Q: What does DFT (PBEsol) give for an isolated W adatom on Al(111) with 25% Pb in the top layer (remark: not checked against measurements; the adatom is metastable, as it's lower once it enters or rearranges the surface; it may sink or react before it hops; the added element's arrangement is assumed)?
A: The activation energy for adatom exchange with a surface atom is 0.623 eV.